DFT results

TlGa(SO4)2 [P321]; the Bethe-Salpeter equation (on r2SCAN's bands); total oscillator strength of the first bright exciton 0.52 per nm³; height of the lowest singlet exciton above the lowest triplet 556.6 meV; best-polarised oscillator strength of the first bright exciton 0.8 per nm³; binding energy of the lowest singlet exciton by the Bethe-Salpeter equation 1.272 eV; height of the first bright exciton above the lowest singlet 453 meV; separation of the lowest singlet from the first that isn't dark 0.000 meV
CsP4N7 [Pnma]; the Bethe-Salpeter equation (on r2SCAN's bands); total oscillator strength of the first bright exciton 0.38 per nm³; height of the lowest singlet exciton above the lowest triplet 68.6 meV; best-polarised oscillator strength of the first bright exciton 1.2 per nm³; binding energy of the lowest singlet exciton by the Bethe-Salpeter equation 0.500 eV; height of the first bright exciton above the lowest singlet 86 meV; separation of the lowest singlet from the first that isn't dark 0.000 meV
Ca2NF [Fd-3m]; the Bethe-Salpeter equation (on r2SCAN's bands); total oscillator strength of the first bright exciton 1.07 per nm³; height of the lowest singlet exciton above the lowest triplet 13.0 meV; best-polarised oscillator strength of the first bright exciton 1.1 per nm³; binding energy of the lowest singlet exciton by the Bethe-Salpeter equation 0.384 eV; height of the first bright exciton above the lowest singlet 15 meV
Na4WO5 [P-1]; the Bethe-Salpeter equation (on r2SCAN's bands); total oscillator strength of the first bright exciton 0.28 per nm³; height of the lowest singlet exciton above the lowest triplet 353.4 meV; best-polarised oscillator strength of the first bright exciton 0.8 per nm³; binding energy of the lowest singlet exciton by the Bethe-Salpeter equation 2.091 eV; height of the first bright exciton above the lowest singlet 436 meV; separation of the lowest singlet from the first that isn't dark 255 meV
ilmenite CdTiO3; the Bethe-Salpeter equation (on r2SCAN's bands); total oscillator strength of the first bright exciton 0.18 per nm³; height of the lowest singlet exciton above the lowest triplet 110.8 meV; best-polarised oscillator strength of the first bright exciton 0.3 per nm³; binding energy of the lowest singlet exciton by the Bethe-Salpeter equation 0.577 eV; height of the first bright exciton above the lowest singlet 0.000 meV; separation of the lowest singlet from the first that isn't dark 0.000 meV
K2NaCl3 [P-3m1]; the Bethe-Salpeter equation (on r2SCAN's bands); total oscillator strength of the first bright exciton 3.33 per nm³; height of the lowest singlet exciton above the lowest triplet 168.8 meV; binding energy of the lowest singlet exciton by the Bethe-Salpeter equation 1.105 eV; height of the first bright exciton above the lowest singlet 0.000 meV